Simulation summary

At the DFT-HSE06 level, monoclinic Mg2HgSe2Te (Cm, #8) shows a mean distance from the Mg site to its 4 nearest neighbours of 2.655 Å.

According to DFT-HSE06, monoclinic Mg2HgZnS4 (Cm, #8) has a mean distance from the Mg site to its 4 nearest neighbours of 2.446 Å.

According to DFT-HSE06, MgCd3Zn6S10 (Pm) has a mean distance from the Mg site to its 4 nearest neighbours of 2.423 Å.

At the DFT-HSE06 level, monoclinic MgCdHg4Se2Te4 (C2, #5) shows a mean distance from the Mg site to its 4 nearest neighbours of 2.831 Å.

At the DFT-HSE06 level, monoclinic Mg3Zn4Te7 (Cm, #8) shows a mean distance from the Mg site to its 4 nearest neighbours of 2.786 Å.

According to DFT-HSE06, Cu2MgGeS2Se2 (C2) has a mean distance from the Mg site to its 4 nearest neighbours of 2.528 Å.

According to DFT-r2SCAN, monoclinic Mg3Si2GeP6 (C2, #5) has a mean distance from the Mg site to its 4 nearest neighbours of 2.499 Å.

According to DFT-r2SCAN, monoclinic LaInMgTeSe2 (Pm, #6) has a mean distance from the Mg site to its 4 nearest neighbours of 2.701 Å.